Simulation summary

N on O's site near the interface of amorphous SiO2 on amorphous InGaZnO4, 1.3 Å into the amorphous InGaZnO4 from interface 1, at a site bonded to 1 Ga + 2 In
functional: DFT-r2SCAN
remark: one site in one model; a metastable level in HSE06; the glass itself may hold the carrier; not converged with the cell's size; the same calculation in HSE06 missed its lab check
E$_t$ − E$_v$ (+1/0), a-InGaZnO$_4$: 0.33 eV

Ga vacancy containing 3 extra H near the interface of an amorphous Al$_2$O$_3$ film on amorphous InGaZnO$_4$, 2.2 Å into the a-InGaZnO$_4$ from interface 1
functional: DFT-HSE06
remark: one site in one model; the glass itself may hold the carrier; includes a wider rearrangement of the stack; an unsure charge correction; this method missed its lab check
E$_t$ − E$_v$ (+4/+3), a-InGaZnO$_4$: 0.71 eV

near-interface Sn_Ga in an a-HfO$_2$/a-InGaZnO$_4$ stack, 1.2 Å into the a-InGaZnO$_4$ from interface 1
functional: DFT-r2SCAN
remark: one site in one model; one charge is only metastable; includes a wider rearrangement of the stack; an unsure charge correction; the same calculation in HSE06 missed its lab check
E$_t$ − E$_v$ (+1/0), a-InGaZnO$_4$: 3.93 eV
E$_t$ − E$_v$ (+1/-1), a-InGaZnO$_4$: 2.75 eV